First-principles data

HSE06 run on YZnPO (R-3m) finished: electronic permittivity = 7.16, refractive index = 2.68, birefringence = 0.144, reflectance below the gap = 0.208, electronic polarisability = 10.5 Å³ per formula unit
r2SCAN run on thallium tetrafluoroaluminate (I4/mcm) (remark: has imaginary modes) finished: electronic permittivity = 2.75, refractive index = 1.66, birefringence = 0.111, reflectance below the gap = 0.061, electronic polarisability = 7.24 Å³ per formula unit, highest polar longitudinal frequency = 757 cm-1
HSE06 run on gadolinite (Y2Be2FeSi2O10) finished: electronic permittivity = 3.30, refractive index = 1.82, birefringence = 0.038, reflectance below the gap = 0.084, electronic polarisability = 18.3 Å³ per formula unit
HSE06 run on O6 Sn1 Sr2 V1 (P2_1/c) finished: electronic permittivity = 4.49, refractive index = 2.12, birefringence = 0.044, reflectance below the gap = 0.129, electronic polarisability = 15.9 Å³ per formula unit
r2SCAN run on In1 La2 O6 Rh1 (P2_1/c) finished: electronic permittivity = 5.60, ionic permittivity = 14.2, refractive index = 2.37, birefringence = 0.037, reflectance below the gap = 0.165, electronic polarisability = 19.2 Å³ per formula unit
r2SCAN run on Mo1 N3 Y1 (C2/c) finished: electronic permittivity = 7.18, ionic permittivity = 10.3, refractive index = 2.68, birefringence = 0.230, reflectance below the gap = 0.208, electronic polarisability = 12.0 Å³ per formula unit
r2SCAN and r2SCAN+rVV10 run on As1 Ba1 Se3 (P2_1/c) finished: electronic permittivity = 6.42, ionic permittivity = 3.80, refractive index = 2.53, birefringence = 0.071, reflectance below the gap = 0.188, electronic polarisability = 23.1 Å³ per formula unit
r2SCAN and r2SCAN+rVV10 run on C5H10ErNO8 (P2_1) finished: electronic permittivity = 2.62, ionic permittivity = 3.55, refractive index = 1.62, birefringence = 0.038, reflectance below the gap = 0.056, electronic polarisability = 18.4 Å³ per formula unit
HSE06 run on Mo1 N1 Na5 O4 (Cmcm) finished: electronic permittivity = 2.96, refractive index = 1.72, birefringence = 0.018, reflectance below the gap = 0.070, electronic polarisability = 14.1 Å³ per formula unit
r2SCAN and r2SCAN+rVV10 run on Sr3SnTe4 (P4/mmm) (remark: has imaginary modes) finished: electronic permittivity = 10.3, refractive index = 3.21, birefringence = 0.780, reflectance below the gap = 0.275, electronic polarisability = 51.8 Å³ per formula unit, highest polar longitudinal frequency = 164 cm-1
HSE06 run on Cl18 K2 Mn1 Nb6 (R-3) finished: electronic permittivity = 4.41, refractive index = 2.10, birefringence = 0.007, reflectance below the gap = 0.126, electronic polarisability = 79.2 Å³ per formula unit
HSE06 run on lithium ammonium monofluorophosphate (P2_1/c) finished: electronic permittivity = 2.28, refractive index = 1.51, birefringence = 0.034, reflectance below the gap = 0.041, electronic polarisability = 6.78 Å³ per formula unit
HSE06 run on Fe4 Si3 Ti1 (P4/mmm) finished: electronic permittivity = 19.9, refractive index = 4.47, birefringence = 0.139, reflectance below the gap = 0.402, electronic polarisability = 17.6 Å³ per formula unit
HSE06 run on Ag1 O6 Pt1 Te1 (C2/c) finished: electronic permittivity = 6.88, refractive index = 2.62, birefringence = 0.538, reflectance below the gap = 0.201, electronic polarisability = 17.9 Å³ per formula unit
r2SCAN run on olivine-type NaErGeO4 finished: electronic permittivity = 3.08, ionic permittivity = 5.18, refractive index = 1.75, birefringence = 0.042, reflectance below the gap = 0.075, electronic polarisability = 9.24 Å³ per formula unit
HSE06 run on HgBeS2 (Pna21) finished: electronic permittivity = 6.18, refractive index = 2.49, birefringence = 0.102, reflectance below the gap = 0.182, electronic polarisability = 11.6 Å³ per formula unit
r2SCAN run on KAlSi3O8 (P-1) finished: electronic permittivity = 2.31, ionic permittivity = 2.85, refractive index = 1.52, birefringence = 0.008, reflectance below the gap = 0.043, electronic polarisability = 13.2 Å³ per formula unit; vs experimental value: refractive index = 1.522 (microcline, at 589 nm), size of the birefringence = 0.008 (microcline, at 589 nm, approximate value)
r2SCAN run on Al1 Ga1 Se2 (I4/mcm) (remark: has imaginary modes) finished: electronic permittivity = 9.21, refractive index = 3.03, birefringence = 0.084, reflectance below the gap = 0.254, electronic polarisability = 16.7 Å³ per formula unit, highest polar longitudinal frequency = 376 cm-1
r2SCAN and r2SCAN+rVV10 run on Ce1 I4 O12 (P4_2/n) finished: electronic permittivity = 4.78, ionic permittivity = 8.74, refractive index = 2.19, birefringence = 0.184, reflectance below the gap = 0.139, electronic polarisability = 33.9 Å³ per formula unit
HSE06 run on Cu1 F6 Pd1 Zn1 (P-31c) finished: electronic permittivity = 2.68, refractive index = 1.64, birefringence = 0.018, reflectance below the gap = 0.058, electronic polarisability = 9.39 Å³ per formula unit
HSE06 run on BaSeS2 (P-421m) finished: electronic permittivity = 5.94, refractive index = 2.44, birefringence = 0.076, reflectance below the gap = 0.175, electronic polarisability = 15.1 Å³ per formula unit
r2SCAN run on Al1 Lu3 O6 (Cmc2_1) finished: electronic permittivity = 3.78, ionic permittivity = 9.42, refractive index = 1.94, birefringence = 0.020, reflectance below the gap = 0.103, electronic polarisability = 14.1 Å³ per formula unit
HSE06 run on B2 Mn4 O25 S6 (P-3) finished: electronic permittivity = 2.59, refractive index = 1.61, birefringence = 0.002, reflectance below the gap = 0.055, electronic polarisability = 36.9 Å³ per formula unit
r2SCAN run on B2 Ca3 S6 (C2/c) finished: electronic permittivity = 4.63, ionic permittivity = 6.66, refractive index = 2.15, birefringence = 0.206, reflectance below the gap = 0.134, electronic polarisability = 29.8 Å³ per formula unit